With hybrid DFT (HSE06), we obtain for As2 B1 In2 P1 (Pm) (remark: doubtful: it includes the strain energy of another functional's geometry) an E_form of 0.0 eV per atom.
Calculations on La3 Ru2 Si3 (C2/m) with HSE03 yield a calculated band-gap energy of 0.0 eV.